Crystal	Case	Theory	Remark	Result
α-quartz SiO2(0001) with 9.7 geminal silanols per nm²	etch step (*O)SiF3 + HF(g) + MeOH(g) → *OH + CH3OH(g) + SiF4(g) (HF breaking the last Si-O back bond, with MeOH as the proton's relay; once the site has reacted with 1 HF), 1.44 nm² cell	r2SCAN+rVV10	-	pre-reaction highest occupied energy level of the slab with respect to vacuum -8.18 eV; lowest unoccupied level of the slab relative to the vacuum level before reaction -1.93 eV; vacuum-aligned highest occupied level of the product slab, free of gaseous products -8.12 eV; bottom of the slab's unoccupied states relative to vacuum at the end of the step, with any evolved gas removed -1.89 eV
silicon dangling bond with two Si neighbors and one O neighbor, near the interface between Si(001) and Al2O3	0.6 Å into the Si from interface 1, the upper (001) face of Si against Al2O3, total charge -1, reaction: Si-H + H in a bond of the channel → bare Si + H2	DFT-r2SCAN	one path at one site in one model; the bonds that change differ from those named; the same calculation in HSE06 missed its lab check	forward reaction barrier 1.04 eV; barrier height for the reverse reaction 1.01 eV; energy change of the reaction (products minus reactants) 0.03 eV
gaseous POF	name: fluorooxophosphorus	binary-encounter-Bethe (BEB) theory on G0W0 levels//ωB97X-D3(BJ)	not checked against measurements	electron energy at the ionization cross section maximum 95 eV
gas-phase formation of SiH2F2 and HF from SiHF3 and H2 by protonolysis	-	ωB97X-D3(BJ)	-	r(Si–F) of the reacting bond in the first reactant 1.58 Å; Mayer bond order of the first reactant's reacting silicon–fluorine bond 1.16; first reactant's Hirshfeld charge on silicon 0.61 e; d(H–H) of the reacting bond in the second reactant 0.76 Å; order of the reacting hydrogen-hydrogen bond in the second reactant from Mayer analysis 1.00
an N dangling bond (backed by two Ga and one Al) with added F near the interface of Si3N4 on the polar faces of Al0.25Ga0.75N	1.1 Å into the Al0.25Ga0.75N from interface 2, the N face, (000-1), of Al0.25Ga0.75N against Si3N4	HISS	one site in one model; a lower structure may be missing; the passivant doesn't stay bonded at the defect; the defect moves or rebonds away from this site; a nearby site is lower; a lower state of another sort isn't counted; its depth differs with its charge; the same calculation in HSE06 missed its lab check	trap energy ET − EV for the 0/-1 transition, with respect to the Al0.25Ga0.75N valence band 1.56 eV
a single Hf adatom on bare TaC(100)	-	RPBE	the same calculation in r2SCAN+rVV10 missed its lab check on metal adatoms	atomic adsorption energy with respect to the isolated atom (negative means binding) -3.905 eV
Ge(GeH3)3-H + H2O2 + NH3 in water, oxidation at the Ge-H bond (cluster model of germanium)	3 further explicit waters, etchant at 1 mol/L, its parts already together, one-step oxidation	ωB97M-V/C-PCM//B3LYP-D4	this method missed its lab check; probably too high, as this functional overestimates saddles with a long O-O bond	Gibbs free energy of activation from the separated reactants, Ge–O and H–O forming, Ge–H and O–O breaking, H transferred, T = 25 °C 170.7 kJ mol⁻¹
clean NiSi(010) (Pnma setting, b the shortest axis)	N atom (bonded to 2 C and Ta, and to Si of the surface) of intact adsorbed Ta(NMe2)5, coverage 0.44 per nm²	r2SCAN ΔSCF on r2SCAN+rVV10 geometries	not checked against measurements; the thin slab distorts; the surface is metastable, as it has a lower form; at best metastable, as a reacted form is lower	core-level N 1s binding-energy shift (relative to N bonded to 2 C and Ta in gaseous Ta(NMe2)5, a mean over 5 such atoms, after adding the adsorbate-free surface's work function) 1.82 eV; initial-state part of the N 1s shift (relative to N bonded to 2 C and Ta in gaseous Ta(NMe2)5, a mean over 5 such atoms, after adding the adsorbate-free surface's work function) 3.71 eV; final-state (screening) part of the N 1s shift (relative to N bonded to 2 C and Ta in gaseous Ta(NMe2)5, a mean over 5 such atoms, after adding the adsorbate-free surface's work function) -1.89 eV